1. Pt6Ni5Si (space group Cmmm), (010)-oriented surface, 5.8 Å slab: r2SCAN+rVV10 magnetic moment per atom 0.50 Bohr magnetons per atom